DFT results

amorphous HfO2 with 6.7×10¹⁴ OH/cm², ethanethiol adsorbed, 1.19 nm² supercell by transition-state theory on rev-vdW-DF2//r²SCAN+rVV10 (remark: not checked against measurements; one patch of a glass that a learned potential made) => Arrhenius activation energy of molecular desorption at 250 °C 0.70 eV, log10(k_des/s⁻¹) for molecular desorption at 150 °C 8.6, log10(k_des/s⁻¹) for molecular desorption at 250 °C 10.2, log10(k_des/s⁻¹) for molecular desorption at 350 °C 11.2, log10(k_des/s⁻¹) for molecular desorption at 450 °C 12.0